DFT results

MEAM (force field) predicts that MoPt2 in Immm, no. 71 (under uniaxial strain of -1.5% in the [100] direction, other dimensions fixed) has an E_strained − E_unstrained of 4.846 meV atom⁻¹ and a tension-positive uniaxial stress of -7.013 GPa.

LDA predicts that Zn3Al5 in Cmmm, no. 65 has a DOS within ~0.2 eV of EF of 0.329 states/eV per atom.

LDA gives Sc3PdN in I4/mcm (remark: doubtful: it includes the strain energy of another functional's geometry) a ΔHf of -1.30 eV per atom.

LDA predicts that Ti4Ru3Ag in Pmmm, no. 47 has a DOS within ~0.2 eV of EF of 0.696 states/eV per atom.